Calculated properties

* tetragonal MgPd5Ag4(101) [P4/mmm], 6.2 Å thick film: r2SCAN work function 4.39 eV
* orthorhombic Ti5Ir6Zn(001) [Immm], 12.3 Å thick film: HSE06 work function 4.71 eV
* trigonal Pd2SnSe3(0001) [P-3m1], 15.0 Å thick film: HSE06 work function 4.64 eV
* tetragonal TiVGe(001) [P4/nmm], 7.0 Å thick film: MVS work function 3.20 eV
* Zr4PdAu [P4/mmm], (110) surface, 4.7 Å film: HSE06 work function 3.89 eV
* orthorhombic TaW5Mo(010) [Fmm2], 11.2 Å thick film: PBEsol work function 4.83 eV
* tetragonal Ta2W(001) [I4/mmm], 14.6 Å thick film: r²SCAN+SOC work function 4.00 eV
* BaAuNiSn2, slab model of the (100) surface, thickness ≈ 9 Å, indices referred to the ordered cell, Si substituted for the outermost Sn: HSE06 work function 3.74 eV